Computed values

[r2SCAN (Freysoldt)] polar HfO2 containing a three-coordinate vacancy with Δμ(O) set to −2 eV: thermodynamic trap depth for the first electron = 2.23 eV, relaxation energy for the first trapped electron = 1.04 eV, vertical excitation energy of the first trapped electron to the conduction band edge = 3.27 eV, effective correlation energy U = 0.528 eV, binding energy (BE) = 0.000 eV